Calculations on an O atom (bonded to 2 In and 2 Ga; 2.88 Å from the defect) at an O vacancy with one H 2.9 Å away (charge -1; as H on metal; the missing O was bonded to 1 In, 1 Ga and 2 Zn; the metals nearest to the vacant site are Ga at 1.7 Å, In at 1.9 Å, Zn at 2.2 Å, Zn at 2.3 Å and In at 3.6 Å) in amorphous phase of In-Ga-Zn-O with 3:2:1 cation stoichiometry with LAK on r²SCAN geometries (remark: such values missed their lab check; a learned potential made the glass; it may ionize in a larger cell; metals trap two of the electrons, and in HSE06 such forms are almost never as stable as charge +1) yield a ¹⁷O NMR quadrupolar coupling parameter C_Q of -3.23 MHz. Calculations on an O atom (bonded to 4 Zn; 2.94 Å from the defect) at an O vacancy holding one H (charge +1; as H on metal; the missing O was bonded to 1 Ga and 3 Zn; nearest metals Zn at 1.7 Å, Zn at 2.1 Å, Zn at 2.2 Å, Ga at 3.0 Å and Zn at 3.4 Å) in amorphous GaZnO_x (Ga/Zn = 1/5) with LAK on r²SCAN geometries (remark: such values missed their lab check; a learned potential made the glass) yield a ¹⁷O NMR quadrupolar coupling parameter C_Q of -0.58 MHz. Calculations on an O atom (bonded to 1 Ga and 2 Zn; 1.49 Å from the defect) at interstitial H (charge -1; as a hydroxyl; nearest metals Zn at 2.5 Å, Zn at 2.6 Å, Zn at 2.6 Å, Ga at 2.7 Å and In at 2.7 Å) in amorphous phase of In-Ga-Zn-O with 2:1:3 cation stoichiometry with LAK on r²SCAN geometries (remark: such values missed their lab check; a learned potential made the glass; it may ionize in a larger cell; metals trap two of the electrons, and in HSE06 such forms are almost never as stable as charge +1; the sign means little, as η is near 1) yield a ¹⁷O NMR quadrupolar coupling parameter C_Q of -2.98 MHz. With DFT-r2SCAN, we obtain for an O atom (bonded to 2 Ga and 2 Zn; 3.84 Å from the defect) at interstitial H (charge -1; as H on metal; nearest metals Ga at 1.6 Å, Zn at 2.5 Å, Zn at 3.0 Å, Zn at 3.1 Å and Zn at 3.2 Å) in amorphous GaZnO_x (Ga/Zn = 2/1) (remark: such values missed their lab check; a learned potential made the glass; usually not the lowest form at this charge) a ¹⁷O NMR quadrupolar coupling parameter C_Q of 4.13 MHz and a ηQ of 0.33. With LAK on r²SCAN geometries, we obtain for an O atom (bonded to 3 In; 3.66 Å from the defect) at an O vacancy with one H 2.7 Å away (charge -1; as H on metal; the missing O was bonded to 1 In, 1 Ga and 1 Zn; the metals nearest to the vacant site are Zn at 1.8 Å, In at 1.8 Å, In at 2.8 Å, In at 2.9 Å and Ga at 3.1 Å) in amorphous In-Ga-Zn oxide (In:Ga:Zn = 4:2:3) (remark: such values missed their lab check; a learned potential made the glass; metals trap two of the electrons, and in HSE06 such forms are almost never as stable as charge +1; the sign means little, as η is near 1) a ¹⁷O NMR quadrupolar coupling parameter C_Q of -3.85 MHz. Calculations on an O atom (bonded to 1 In and 2 Ga; 3.18 Å from the defect) at an O vacancy with one H 2.2 Å away (charge -1; as H on metal; the missing O was bonded to 1 In and 2 Ga; the metals nearest to the vacant site are Ga at 1.0 Å, Ga at 1.8 Å, In at 2.7 Å, In at 3.0 Å and Zn at 3.4 Å) in amorphous In-Ga-Zn oxide (In:Ga:Zn = 2:1:1) with HSE06 on r²SCAN geometries (remark: such values missed their lab check; a learned potential made the glass; metals trap two of the electrons, and in HSE06 such forms are almost never as stable as charge +1) yield a ¹⁷O NMR quadrupolar coupling parameter C_Q of -3.69 MHz. With DFT-r2SCAN, we obtain for an O atom (bonded to 4 Zn at 1.95 to 2.02 Å) in amorphous phase of In-Ga-Zn-O with 1:1:4 cation stoichiometry (defect-free, quenched sample 6) (remark: such values missed their lab check; a learned potential made the glass) a ¹⁷O NMR quadrupolar coupling parameter C_Q of 1.94 MHz and a ηQ of 0.15. With DFT-r2SCAN, we obtain for an O atom (bonded to 2 In and 2 Zn; 3.38 Å from the defect) at interstitial H (charge -1; as a hydroxyl; nearest metals Zn at 2.3 Å, Zn at 2.4 Å, In at 2.8 Å, Zn at 3.0 Å and In at 3.0 Å) in amorphous InZnO_x (In/Zn = 1/2) (remark: such values missed their lab check; a learned potential made the glass; it may ionize in a larger cell; metals trap two of the electrons, and in HSE06 such forms are almost never as stable as charge +1) a ¹⁷O NMR quadrupolar coupling parameter C_Q of -0.68 MHz and a ηQ of 0.68. Calculations on an O atom (bonded to 1 In and 2 Ga; 2.52 Å from the defect) at an O vacancy holding one H (charge -1; as H on metal; the missing O was bonded to 1 In and 2 Ga; nearest metals In at 1.7 Å, Ga at 1.9 Å, Ga at 1.9 Å, Ga at 3.2 Å and Ga at 3.6 Å) in amorphous phase of In-Ga-Zn-O with 1:4:1 cation stoichiometry with DFT-r2SCAN (remark: such values missed their lab check; a learned potential made the glass; metals trap two of the electrons, and in HSE06 such forms are almost never as stable as charge +1; the sign means little, as η is near 1) yield a ¹⁷O NMR quadrupolar coupling parameter C_Q of -4.33 MHz and a ηQ of 1. With LAK on r²SCAN geometries, we obtain for an O atom (bonded to 1 In and 2 Ga; to 1 In and 3 Ga without the defect; 2.90 Å from the defect) at an O vacancy holding one H (charge -1; as H on metal; the missing O was bonded to 3 Ga; nearest metals Ga at 2.0 Å, Ga at 2.2 Å, Ga at 2.2 Å, Ga at 3.4 Å and In at 3.5 Å) in amorphous InGaO_x (In/Ga = 1/5) (remark: such values missed their lab check; a learned potential made the glass; it may ionize in a larger cell; metals trap two of the electrons, and in HSE06 such forms are almost never as stable as charge +1) a ¹⁷O NMR quadrupolar coupling parameter C_Q of 3.39 MHz. Calculations on an O atom (bonded to 2 Ga and 2 Zn; 3.36 Å from the defect) at interstitial H (charge -1; as a hydroxyl; nearest metals Ga at 2.3 Å, Zn at 2.4 Å, Ga at 2.6 Å, Ga at 3.1 Å and Zn at 3.2 Å) in amorphous GaZnO_x (Ga/Zn = 5/1) with HSE06 on r²SCAN geometries (remark: such values missed their lab check; a learned potential made the glass; metals trap two of the electrons) yield a ¹⁷O NMR quadrupolar coupling parameter C_Q of 2.67 MHz. Calculations on an O atom (bonded to 4 In; 2.77 Å from the defect) at an O vacancy holding one H (charge +1; as H on metal; the missing O was bonded to 3 In and 1 Zn; nearest metals In at 2.1 Å, In at 2.2 Å, In at 2.5 Å, Zn at 2.7 Å and In at 3.6 Å) in amorphous In-Zn oxide (In:Zn = 2:1) with LAK on r²SCAN geometries (remark: such values missed their lab check; a learned potential made the glass; includes a lasting rearrangement of the glass) yield a ¹⁷O NMR quadrupolar coupling parameter C_Q of 1.96 MHz. With LAK on r²SCAN geometries, we obtain for an O atom (bonded to 4 In; 2.92 Å from the defect) at an O vacancy with one H 2.5 Å away (charge -1; as H on metal; the missing O was bonded to 4 In; the metals nearest to the vacant site are In at 1.9 Å, In at 2.0 Å, In at 2.0 Å, In at 2.4 Å and In at 3.7 Å) in amorphous In-Ga-Zn oxide (In:Ga:Zn = 4:1:1) (remark: such values missed their lab check; a learned potential made the glass; the structure isn't a minimum in HSE06; it may ionize in a larger cell; metals trap two of the electrons, and in HSE06 such forms are almost never as stable as charge +1; includes a lasting rearrangement of the glass) a ¹⁷O NMR quadrupolar coupling parameter C_Q of 2.29 MHz. Calculations on an O atom (bonded to 3 In and 2 Zn; 3.52 Å from the defect) at interstitial H (charge +1; as a hydroxyl; nearest metals Zn at 2.5 Å, Zn at 2.5 Å, Zn at 2.5 Å, In at 2.7 Å and In at 2.8 Å) in amorphous InZnO_x (In/Zn = 1/1) with HSE06 on r²SCAN geometries (remark: such values missed their lab check; a learned potential made the glass; includes a lasting rearrangement of the glass) yield a ¹⁷O NMR quadrupolar coupling parameter C_Q of 1.16 MHz. With HSE06 on r²SCAN geometries, we obtain for an O atom (bonded to 2 Ga and 1 Zn; 3.23 Å from the defect) at interstitial H (charge -1; as a hydroxyl; nearest metals Zn at 2.5 Å, Ga at 2.6 Å, Ga at 2.6 Å, Zn at 2.7 Å and Zn at 2.9 Å) in amorphous GaZnO_x (Ga/Zn = 1/1) (remark: such values missed their lab check; a learned potential made the glass; metals trap two of the electrons) a ¹⁷O NMR quadrupolar coupling parameter C_Q of 4.35 MHz. With LAK on r²SCAN geometries, we obtain for an O atom (bonded to 1 In and 3 Ga; to 1 In and 2 Ga without the defect; 2.74 Å from the defect) at an O vacancy (charge +2; the missing O was bonded to 3 Ga; nearest metals Ga at 1.9 Å, Ga at 2.2 Å, Ga at 2.6 Å, In at 2.8 Å and Ga at 3.1 Å) in amorphous InGaO_x (In/Ga = 1/2) (remark: such values missed their lab check; a learned potential made the glass; includes a lasting rearrangement of the glass) a ¹⁷O NMR quadrupolar coupling parameter C_Q of 2.99 MHz. With HSE06 on r²SCAN geometries, we obtain for an O atom (bonded to 2 In and 1 Zn at 1.93 to 2.09 Å) in amorphous phase of In-Ga-Zn-O with 3:1:1 cation stoichiometry (defect-free, quenched sample 8) (remark: such values missed their lab check; a learned potential made the glass) a ¹⁷O NMR quadrupolar coupling parameter C_Q of 4.11 MHz. Calculations on an O atom (bonded to 1 Ga and 3 Zn; 3.90 Å from the defect) at an O vacancy holding one H (charge -1; as H on metal; the missing O was bonded to 1 Ga and 3 Zn; nearest metals Zn at 1.7 Å, Ga at 1.9 Å, Zn at 1.9 Å, Zn at 2.0 Å and Zn at 3.5 Å) in amorphous GaZnO_x (Ga/Zn = 1/2) with LAK on r²SCAN geometries (remark: such values missed their lab check; a learned potential made the glass; it may ionize in a larger cell; metals trap two of the electrons, and in HSE06 such forms are almost never as stable as charge +1) yield a ¹⁷O NMR quadrupolar coupling parameter C_Q of 2.48 MHz. With HSE06 on r²SCAN geometries, we obtain for an O atom (bonded to 3 Ga at 1.84 to 1.94 Å) (the 2nd highest in coupling of 3 such) in am-Ga2O3 (defect-free, quenched sample 5) (remark: such values missed their lab check; a learned potential made the glass) a ¹⁷O NMR quadrupolar coupling parameter C_Q of 4.34 MHz. With DFT-r2SCAN, we obtain for an O atom (bonded to 4 In; 3.40 Å from the defect) at an O vacancy (charge +2; the missing O was bonded to 4 In; nearest metals In at 2.2 Å, In at 2.6 Å, In at 2.7 Å, In at 2.8 Å and In at 3.6 Å) in am-In2O3 (remark: such values missed their lab check; a learned potential made the glass; includes a lasting rearrangement of the glass) a ¹⁷O NMR quadrupolar coupling parameter C_Q of -2.12 MHz and a ηQ of 0.29. Calculations on an O atom (bonded to 2 In and 1 Zn; 2.67 Å from the defect) at an O vacancy holding two H (charge 0; as two H on metals; the missing O was bonded to 3 In and 1 Zn; nearest metals In at 2.0 Å, Zn at 2.1 Å, In at 2.2 Å, In at 2.3 Å and Zn at 3.6 Å) in amorphous phase of In-Ga-Zn-O with 2:1:2 cation stoichiometry with HSE06 on r²SCAN geometries (remark: such values missed their lab check; a learned potential made the glass) yield a ¹⁷O NMR quadrupolar coupling parameter C_Q of 6.35 MHz. With LAK on r²SCAN geometries, we obtain for an O atom (bonded to 1 Ga and 2 Zn; to 1 Ga and 3 Zn without the defect; 2.73 Å from the defect) at an O vacancy (charge 0; the missing O was bonded to 1 Ga and 3 Zn; nearest metals Ga at 1.6 Å, Zn at 1.7 Å, Zn at 1.8 Å, Zn at 2.7 Å and Zn at 3.0 Å) in amorphous phase of In-Ga-Zn-O with 1:3:6 cation stoichiometry (remark: such values missed their lab check; a learned potential made the glass) a ¹⁷O NMR quadrupolar coupling parameter C_Q of 3.02 MHz. With DFT-r2SCAN, we obtain for an O atom (bonded to 1 In, 1 Ga and 2 Zn at 1.87 to 2.24 Å) in a-InGaZnO4 (cooling rate 3 K/ps) (defect-free, quenched sample 6) (remark: such values missed their lab check; a learned potential made the glass) a ¹⁷O NMR quadrupolar coupling parameter C_Q of -2.74 MHz and a ηQ of 0.67. Calculations on an O atom (bonded to 2 In and 1 Zn; to 2 In and 2 Zn without the defect; 2.19 Å from the defect) at an O vacancy (charge +2; the missing O was bonded to 2 In and 2 Zn; nearest metals In at 2.4 Å, In at 2.5 Å, Zn at 2.5 Å, Zn at 2.9 Å and Zn at 2.9 Å) in amorphous InZnO_x (In/Zn = 1/3) with LAK on r²SCAN geometries (remark: such values missed their lab check; a learned potential made the glass) yield a ¹⁷O NMR quadrupolar coupling parameter C_Q of 4.41 MHz.